First-principles data

At the r2SCAN on r2SCAN+rVV10 geometries level, a surface Ru atom (bonded to H, O and 9 Ru; 1.1 Å below the adsorbate-free surface's top heavy atom) beside the adsorbed product of the step NH3 → NH2* + H* (NH3 dissociates at a bond to H) on Ru(0001), with a quarter layer of O in hcp hollows (2×2) (coverage 0.99 per nm²) (remark: the product may have lower forms) shows a ground-state q_Bader(Ru) of 0.28 e and a Ru Bader charge (core-hole state, incl. hole charge) of -0.04 e.